1. OSG network (SiCOH) of composition Si30C10O55H30 with a third as many CH3 groups as silicon atoms, reaction Si-CH3 + H2S → Si-SH + CH4 of one molecule with one Si-CH3 bond, 1.84 Å bond selected for a low-energy activated complex, first shell of 3 O and 1 C for the attacked Si, 3 H and 1 Si for the leaving C, Si–C–neighbor angles 111°, 111°, 111°: r2SCAN+rVV10 (remark: the glass is a bond-switching model) ΔE_ZPE (free gas + empty glass → pre-reactive complex) 0.05 eV, zero-point energy correction to the transition-state energy relative to the free gas and the empty glass 0.01 eV, ZPE of products minus ZPE of reactants (free gas and empty glass as reactants, by-product removed to the gas phase) 0.07 eV
2. BSG dielectric containing four boron atoms per 15 silicon atoms (represented by Si30B8O72), reaction Si-O + HCl → Si-Cl + H-O of one molecule with one Si-O bond, one 1.63 Å bond screened for low product energy, nearest neighbours 4 O for the attacked Si and 1 B plus 1 Si for the leaving O, whose bond angle is 137°: r2SCAN+rVV10 (remark: the glass is a bond-switching model) ΔE_ZPE (free gas + empty glass → pre-reactive complex) 0.07 eV, ZPE correction to the reaction energy (from the gas-phase molecule and pristine glass) 0.17 eV
3. hydrogenated a-C containing 36 atom % H (C96H54 supercell), reaction C=C + HBr → C(Br)-CH of one molecule with one C=C bond, at one 1.35 Å bond picked for a low transition state, with the attacked C bonded to 1 H and 2 C, and the double bond's other C to 1 H and 2 C at angles of 118° and 125° to the bond: r2SCAN+rVV10 (remark: the glass is a bond-switching model; the molecule is no longer intact at the start) ΔE_ZPE (free gas + empty glass → pre-reactive complex) 0.15 eV
4. amorphous Hf2Si2O5N2, reaction Hf-N + H2 → Hf-H + H-N of one molecule with one Hf-N bond, at one 2.05 Å bond picked for a low transition state, with the attacked Hf bonded to 4 O and 1 N, and the leaving N to 1 Si and 2 Hf at angles of 99° and 122° to the bond: r2SCAN+rVV10 (remark: a learned potential made the glass) ΔE_ZPE (free gas + empty glass → pre-reactive complex) 0.22 eV
5. InGaZnO4 in non-crystalline form, reaction In-O + H2 → In-H + H-O of one molecule with one In-O bond, at one 2.09 Å bond chosen for a low-lying TS, where the attacked In has 5 O neighbors and the leaving O has 1 Zn and 2 In, at 93° and 132° to the bond: r2SCAN+rVV10 (remark: a learned potential made the glass; other bonds change too; includes a lasting rearrangement of the glass) ΔE_ZPE (free gas + empty glass → pre-reactive complex) 0.13 eV
6. GeSe in non-crystalline form, reaction Ge-Ge + HCl → Ge-Cl + H-Ge of one molecule with one Ge-Ge bond, at one 2.52 Å bond picked as typical, with the attacked Ge bonded to 4 Ge, and the leaving Ge to 2 Se and 2 Ge at angles of 85°, 114° and 120° to the bond: r2SCAN+rVV10 (remark: a learned potential made the glass) ΔE_ZPE (free gas + empty glass → pre-reactive complex) 0.05 eV